Simulation summary

We ran r2SCAN+rVV10 on C10H9N3O4 (P-1, #2) and found that its calculated min. direct gap is 2.41 eV.
We ran DFT-r2SCAN on Sr8CoMn2N8 (C2/m, #12) and found that its avg. Bader charge (Sr) is 1.43 e, its avg. Bader charge (Co) is -0.02 e, its avg. Bader charge (Mn) is 0.87 e and its avg. Bader charge (N) is -1.65 e.